First-principles data

Co10CuPd (P-6m2) was studied in DFT-PBEsol, where its calculated energy gap equals 0.00 eV.
Within DFT-r2SCAN, AgCO3 (R-3c) (under biaxial strain of +3% in the (0001) plane, other dimensions fixed) is found to have an average nearest-neighbor distance of 1.504 Å, a shortest Ag–neighbor distance in the first coordination shell of 2.359 Å and a longest Ag–neighbour distance in the first coordination sphere of 2.359 Å.
Within DFT-PBEsol, Co2InAg3Cu4 (Amm2) is found to have a ΔEf of 0.15 eV/atom.
ScAgGa (P-62m) was studied in DFT-PBEsol, where its D(E) averaged from about 0.2 eV below to about 0.2 eV above EF equals 0.459 states/eV per atom.
In3Al3Sb4As2 (P3m1) was studied in DFT-PBEsol, where its ΔEf equals -0.13 eV/atom.
Mg3TaSe4 (Cmmm) was studied in DFT-r2SCAN, where its volumetric mass density equals 5.998 g/cm3, its average nearest-neighbor distance equals 2.688 Å, its cell length a equals 7.881 Å, its b equals 10.92 Å, its cell length c equals 3.665 Å and its average of the 6 shortest interatomic distances from the Se site equals 2.704 Å.
NbPt2 (Fd-3m) was studied in DFT-PBEsol, where its D(E) averaged from about 0.2 eV below to about 0.2 eV above EF equals 1.095 states/eV per atom, its G_VRH equals 130.0 GPa, its Young's modulus (Voigt–Reuss–Hill average) equals 335.9 GPa, its second-order elastic constant C12 equals 207.6 GPa, its second-order elastic constant C44 equals 164.3 GPa and its transverse acoustic velocity vT in polycrystalline form equals 2.808 km/s.
Within HSE06+D3, zirconium trisulfide (Cmcm) (+1% uniaxial deformation along [001]) is found to have an average volume per atom of 21.6 Å³/atom.
Within DFT-PBEsol, Pt4NiCu5 (P4/mmm) (under biaxial strain of +2% in the (001) plane, other dimensions fixed) (remark: doubtful) is found to have a D(E) averaged from about 0.2 eV below to about 0.2 eV above EF of 1.085 states/eV per atom, a spin polarisation of the electronic states near the Fermi level of -20.74 % and a largest atomic spin magnetic moment of 0.309 μB.
Mn2B2Ge (Cmmm) was studied in DFT (LDA), where its calculated energy gap equals 0.00 eV.
Within LAK, AlGeSb (P-3m1) (remark: doubtful: it includes the strain energy of another functional's geometry) is found to have a ΔEf of -0.02 eV/atom.
Ti2FeN (R-3m) was studied in optB88-vdW, where its magnetization M equals 0.17 μB/atom.
ordered Sn2.5Si0.5C2 (R3m) (at 8 GPa) was studied in DFT (LDA) (remark: doubtful: the k-mesh, or the interpolation on it, may be too coarse), where its D(E) averaged from about 0.2 eV below to about 0.2 eV above EF equals 0.318 states/eV per atom.
Within B3PW91, Cs3RhF6 (C2/m) (-2% uniaxial deformation along [010]) is found to have a calculated Eg (direct) of 4.816 eV.
Within HSE06+D3(BJ), SbS (P63mc) is found to have a calculated energy gap of 0.00 eV.
CsMnRuO6 (P-31m) was studied in PBEsol+DMFT, where its calculated energy gap equals 0.00 eV.